DFT results

| Crystal | Symmetry | System | Functional | Result |
|---|---|---|---|---|
| tetragonal As2HgSn | I-42d | - | MACE-MPA-0 (machine-learned potential) | atomic volume 29.6 Å³ per atom |
| cubic GeTi3 | Pm-3m | - | HSE06 hybrid DFT | calculated bandgap 0.00 eV |
| rhombohedral GeMgSe2 | R-3m | - | DFT (PBEsol) | calculated direct gap Eg,dir 0.944 eV |
| rhombohedral Cl6CsSb | R-3 | biaxial ε∥ = -2.4%, (0001) plane | HSE06 hybrid DFT | calculated direct gap Eg,dir 3.496 eV |